Computed values

## triclinic C15H11ClN2O3 in P-1, No. 2
r²SCAN+rVV10 results
average volume per atom: 10.5 Å³ per atom